First-principles data

With ωB97X-D3(BJ), we obtain for the gas-phase silylation reaction RuOF4 + SiHCl3 → RuO(SiCl3)F3 + HF (remark: a species has a lower, rearranged form) a Ru–Si internuclear separation for the new bond in the first-listed product of 2.41 Å, a Mayer bond order of the first product's new ruthenium–silicon bond of 0.81 and a net atomic charge of Ru in the first product by Hirshfeld partitioning of 0.75 e.